We ran r2SCAN+rVV10 on the RuAl(110)/tetragonal PbTiO3(100) interface and found that its shortest distance across is 1.93 Å and its interface dipole is 0.71 eV. We ran r2SCAN+rVV10 with HSE06 band edges on Rh(111) on LaOBr(001) and found that its electron barrier is 1.71 eV. When the YOF(0001)/zinc-blende BN(110) interface is calculated with r2SCAN+rVV10, the work of separation is 0.29 J/m², the shortest distance across is 2.77 Å and the interface dipole is -0.07 eV. When the MgAu(110)/CrN(100) interface is calculated with r2SCAN+rVV10 (remark: this method failed a lab check: work of separation), the work of separation is 1.34 J/m². When PtGe on ZnS(110) is calculated with r2SCAN with HSE06 band edges (remark: this method failed a lab check: a barrier's change between two contacts on one III–V crystal; this method failed a lab check: a barrier's change between two nitrides or other such compounds on Si or Ge), the electron barrier is 1.57 eV and the hole barrier is 1.78 eV. When TaB2(0001)/Sr3P2O8(0001) is calculated with r2SCAN+rVV10 with HSE06 band edges (remark: this method failed a lab check: a barrier's change between two metals on one substrate), the electron barrier is 6.63 eV and the hole barrier is 0.90 eV. We ran r2SCAN with HSE06 band edges on VSi2 on Si(001), with segregated Pd (remark: this method failed its lab check) and found that its electron barrier is 0.66 eV and its hole barrier is 0.46 eV. When the 2D heterostructure WSSe/TeO2 is calculated with r2SCAN+rVV10 with HSE06 band edges (remark: this method failed a lab check: barrier for holes), the hole barrier from the lower sheet into the upper is -1.412 eV. We ran r2SCAN+rVV10 on the Nb(110)/FeAs2(101) interface and found that its shortest distance across is 2.49 Å and its interface dipole is -0.06 eV. When the Nb0.7Hf0.3O2.35/4H-SiC insulator-semiconductor interface is calculated with r2SCAN with hybrid band edges (remark: a learned potential made the glass), the hole barrier is 2.333 eV. We ran r2SCAN with HSE06's opening on amorphous SiO2/predominantly crystalline HfO2 with an oxide layer of 50% beryllium and 50% carbon at 3.6×10¹⁴ cations/cm² (remark: a learned potential made the glass; this method failed its lab check) and found that its calculated slab gap is 4.815 eV. We ran r2SCAN+rVV10 with HSE06 band edges on Au(111) on YTaO4(−111) and found that its electron barrier is 2.42 eV.